Simulation summary

[MGGAC] Ti6O (space group P-31m, trigonal), +1% uniaxial strain along [0001]: computed bandgap = 0.00 eV
[optB86b-vdW] ZrGa2-type TiAl2, +2.25% biaxial strain in the (100) plane, other dimensions held: computed bandgap = 0.00 eV
[DFT (r2SCAN)] SnO2 (space group Fd-3m): computed bandgap = 2.58 eV; vs observed: SnO2 (rutile, P42/mnm): band gap = 3.7 eV (0 K)
[DFT (LDA)] NaAlSiTe4 (space group I-4, tetragonal): computed bandgap = 1.68 eV